At the LDA level, a P substitutional on As in La₄GeAs₂ in I4̄2d (site fraction 1/8) (remark: doubtful: it includes the strain energy of another functional's geometry) shows a substitution energy E_sub of 0.0 eV.
At the PET-MAD-S 1.6 (machine-learned potential) level, the (101̄0) face of NbCu₂ in P6/mmm (11.0 Å thin film) shows a surface energy σ of 2.3 J/m2.
At the PBEsol level, Pb substituting for In in UNi4In in F-43m (1 in 4) shows a substitution energy E_sub of 0.9 eV.
According to PBEsol+SOC, Bi substituting for Mg (site 2 of 3) in Mg3Cd3SSe5 in Cm (1 in 9) (remark: doubtful: the moment doesn't fit the electron count, so bands are partly filled on this k-mesh) has a total spin moment per cell of 0.730 μB, a maximum atom-resolved spin moment of 0.239 μB and a largest orbital moment magnitude on any atom of 0.104 μB.
At the HSE06 level, the (110) face of Mn₂Fe₃Pd₃Ni₂ in P4mm (7.6 Å thin film) (remark: not the ground state; doubtful) shows an electron work function of 4.3 eV.
According to vdW-DF-cx, the (010) face of ordered Cd₀.₅Zn₀.₅S₀.₅Se₀.₅ in Pm (14.1 Å thin film) has an ionization potential (IP) of 5.7 eV.
According to EAM (force field), Co₃Pt₂Ni₄ in C2/m (remark: without LO-TO splitting) has a highest optical phonon frequency at Γ of 286 cm-1.
According to PBEsol, the (100) surface of Ag2TeS in Cmc21 (4.4 Å film) has an electron affinity of 3.8 eV.
At the BEEF-vdW level, ScZr₃Pd₁₂ in P4/mmm shows a D(E) averaged from about 0.4 eV below to about 0.4 eV above EF of 0.104 states/eV per atom.
According to HSE06, Ca₃Ni₄Si₄ in I4̄3m has a D(E) averaged from about 0.4 eV below to about 0.4 eV above EF of 0.420 states/eV per atom.
At the PBEsol level, the (010) face of YScTe₃ in P2₁/m (6.3 Å thin film) shows an electron affinity of 4.3 eV.
At the r²SCAN level, a Ge substitutional on Ga (next to 1 P and 3 Sb) in ordered In₀.₂₅Ga₀.₇₅P₀.₇₅Sb₀.₂₅ in P3m1 (site fraction 1/12) shows a calculated largest spacing between adjacent energy levels near the Fermi level of 0.208 eV and a calculated E_LUMO − E_HOMO of 0.000 eV.